DFT results

When ordered Al2Se2Te0.5S0.5 (Pmm2) is calculated with PBEsol, the volume per atom is 27.3 Å3/atom.
We ran PBEsol on a (001)-oriented CaLaSe2 surface (I4_1/amd) (14.8 Å film) (remark: doubtful: the k-mesh, or the interpolation on it, may be too coarse) and found that its density of states within about 0.2 eV of the Fermi energy is 0.362 states/eV per atom.